RPBE run on ZnCdTi3O8 (R3m) (remark: doubtful: it includes the strain energy of another functional's geometry) finished: enthalpy of mixing ΔH_mix from the R-3m end members Zn2Ti3O8 and Cd2Ti3O8 = 12.86 meV atom⁻¹